First-principles data

When LaNi2Ga (R-3m) (at the lattice parameters of LaNi2Si) is calculated with rSCAN (remark: doubtful: the average over energy may be far from the value at the Fermi level itself, and can even change the other way), the density of states within about 0.2 eV of the Fermi level is 0.693 states/eV per atom.
When BaMgAl3 (F222) is calculated with r2SCAN+D3(BJ)-ATM, the calculated band gap is 0.0 eV.
We ran SevenNet-0 (machine-learned potential) on Ba2Pd2SiGe5 (Amm2) (+1.2% [010]/[100] shear strain) (remark: without LO-TO splitting) and found that its highest zone-center phonon is 296 cm⁻¹.
When PtPdCuSn (I-4m2) is calculated with HSEsol, the calculated band gap is 0.0 eV.